Computed values

Crystal & Case & Method & Remark & Result \\
\hline
InGaZnO4 in the amorphous phase & O atom (bonded to 3 In and 1 Zn; 2.73 Å from the defect) at an O vacancy (charge 0; the missing O was bonded to 3 In; nearest metals In at 1.7 Å, In at 1.8 Å, In at 2.1 Å, Zn at 3.1 Å and In at 3.2 Å) & LAK on r2SCAN geometries & such values missed their lab check; a learned potential made the glass & ¹⁷O quadrupolar coupling constant C_Q -1.95 MHz \\
non-crystalline In-Zn oxide of metal composition In:Zn = 5:1 & O atom (bonded to 4 In; 2.84 Å from the defect) at interstitial H (charge +1; as a hydroxyl; nearest metals In at 2.6 Å, In at 2.7 Å, In at 2.7 Å, In at 2.8 Å and In at 3.0 Å) & LAK on r2SCAN geometries & such values missed their lab check; a learned potential made the glass & ¹⁷O quadrupolar coupling constant C_Q -1.88 MHz \\
a-InGaZnO (In:Ga:Zn = 2:1:3) & O atom (bonded to 2 In and 2 Zn at 1.96 to 2.18 Å), quenched structure 2, no defects & DFT (r2SCAN) & such values missed their lab check; a learned potential made the glass & ¹⁷O quadrupolar coupling constant C_Q -3.21 MHz; ηQ 0.42 \\
amorphous In-Ga-Zn oxide (In:Ga:Zn = 3:1:2) & O atom (bonded to 1 In, 1 Ga and 1 Zn at 1.81 to 2.17 Å) (the lower in coupling of 2 such), defect-free, quenched sample 7 & DFT (r2SCAN) & such values missed their lab check; a learned potential made the glass & ¹⁷O quadrupolar coupling constant C_Q 4.40 MHz; ηQ 0.59 \\
Ga2O3 in the amorphous phase & O atom (bonded to 3 Ga; 2.65 Å from the defect) at interstitial H (charge -1; as H on metal; nearest metals Ga at 1.6 Å, Ga at 2.5 Å, Ga at 2.6 Å, Ga at 2.8 Å and Ga at 3.7 Å) & HSE06 on r2SCAN geometries & such values missed their lab check; a learned potential made the glass; usually not the lowest form at this charge; includes a lasting rearrangement of the glass & ¹⁷O quadrupolar coupling constant C_Q 6.37 MHz \\
a-InGaZnO (In:Ga:Zn = 2:3:1) & O atom (bonded to 1 In and 2 Ga; 3.93 Å from the defect) at an O vacancy holding one H (charge +1; as H on metal; the missing O was bonded to 2 In and 1 Ga; nearest metals Ga at 1.7 Å, In at 2.1 Å, In at 3.3 Å, In at 3.5 Å and Ga at 3.6 Å) & DFT (r2SCAN) & such values missed their lab check; a learned potential made the glass & ¹⁷O quadrupolar coupling constant C_Q 5.78 MHz; ηQ 0.15 \\
a-InGaZnO (In:Ga:Zn = 3:1:1) & O atom (bonded to 1 In and 2 Ga at 1.81 to 2.11 Å), quenched structure 3, no defects & LAK on r2SCAN geometries & such values missed their lab check; a learned potential made the glass & ¹⁷O quadrupolar coupling constant C_Q 4.56 MHz \\
a-InGaZnO (In:Ga:Zn = 1:3:6) & O atom (bonded to 1 In, 1 Ga and 1 Zn; 3.09 Å from the defect) at an O vacancy (charge 0; the missing O was bonded to 1 In, 1 Ga and 2 Zn; nearest metals Ga at 1.7 Å, Zn at 1.7 Å, Zn at 1.9 Å, In at 2.8 Å and Ga at 3.5 Å) & DFT (r2SCAN) & such values missed their lab check; a learned potential made the glass; the sign means little, as η is near 1 & ¹⁷O quadrupolar coupling constant C_Q 4.27 MHz; ηQ 0.93 \\
a-InGaZnO (In:Ga:Zn = 1:1:4) & O atom (bonded to 4 Zn; to 1 In and 3 Zn without the defect; 1.50 Å from the defect) at interstitial H (charge -1; as a hydroxyl; nearest metals Zn at 2.2 Å, Zn at 2.3 Å, In at 2.5 Å, Zn at 2.7 Å and Zn at 2.9 Å) & HSE06 on r2SCAN geometries & such values missed their lab check; a learned potential made the glass; metals trap two of the electrons, and in HSE06 such forms are almost never as stable as charge +1; includes a lasting rearrangement of the glass & ¹⁷O quadrupolar coupling constant C_Q -2.06 MHz \\
non-crystalline In-Ga oxide of metal composition In:Ga = 2:1 & O atom (bonded to 4 In; 3.05 Å from the defect) at interstitial H (charge -1; as a hydroxyl; nearest metals Ga at 2.4 Å, In at 2.7 Å, In at 2.8 Å, In at 2.8 Å and In at 3.2 Å) & LAK on r2SCAN geometries & such values missed their lab check; a learned potential made the glass; it may ionize in a larger cell; metals trap two of the electrons, and in HSE06 such forms are almost never as stable as charge +1 & ¹⁷O quadrupolar coupling constant C_Q 2.81 MHz \\
amorphous In-Zn oxide (In:Zn = 1:3) & O atom (bonded to 2 In and 2 Zn; 2.68 Å from the defect) at interstitial H (charge -1; as H on metal; nearest metals Zn at 1.6 Å, Zn at 1.8 Å, In at 2.2 Å, Zn at 2.6 Å and Zn at 3.4 Å) & LAK on r2SCAN geometries & such values missed their lab check; a learned potential made the glass; usually not the lowest form at this charge; includes a lasting rearrangement of the glass & ¹⁷O quadrupolar coupling constant C_Q 2.63 MHz \\
amorphous In-Ga-Zn oxide (In:Ga:Zn = 4:2:3) & O atom (of a hydroxyl; neighbours In at 2.08 Å (which has 6 O), In at 2.18 Å (5 O), Zn at 2.27 Å (5 O); H at 1.010 Å; 1.01 Å from the defect) at interstitial H (charge +1; as a hydroxyl; nearest metals Zn at 2.5 Å, Zn at 2.5 Å, In at 2.5 Å, Ga at 2.8 Å and Ga at 2.8 Å) & HSE06 on r2SCAN geometries & such values missed their lab check; a learned potential made the glass & ¹⁷O quadrupolar coupling constant C_Q 4.86 MHz; ηQ 0.55 \\